Task: estimate the rev-vdW-DF2 result for a 6-atom Zn cluster on monolayer MoTe2 (lowest form found, unreacted with the surface) (remark: the same calculation in r2SCAN+rVV10 missed its lab check; a larger cell may hold a lower, longer shape).
Answer: Eb = [n E_adatom/slab − E_cluster/slab − (n − 1) E_slab]/n 0.18 eV, dissociation energy for loss of one atom as an isolated adatom 0.18 eV, E_form per atom (vs. bulk metal) 0.77 eV, binding energy per atom relative to free atoms (positive = bound) 0.34 eV, fragmentation energy into adsorbed clusters of 4 and 2 atoms 0.38 eV and fragmentation energy into adsorbed clusters of 3 and 3 atoms 0.23 eV

Task: estimate the rev-vdW-DF2 result for a 4-atom Ru cluster on hydroxylated monoclinic HfO2(-111), with 2.3 terminal OH and 2.3 bridging OH per nm² (lowest form found, unreacted with the surface) (remark: the same calculation in r2SCAN+rVV10 missed its lab check; the intact adatom is only metastable; rests on an intact structure that is metastable against reacting with the surface).
Answer: Eb = [n E_adatom/slab − E_cluster/slab − (n − 1) E_slab]/n 1.38 eV and dissociation energy for loss of one atom as an isolated adatom 2.76 eV